Computed values

## CsPdRuF6 [Imma]
r²SCAN results
largest atom-resolved magnetic moment: 1.34 Bohr magnetons
magnetization: 0.23 T
energy by which FM order is favored over the best competing order: 2 meV per magnetic atom

## CsAuO2 [Cmcm]
r2SCAN+rVV10 results
shear elastic modulus: 12 GPa
E: 33 GPa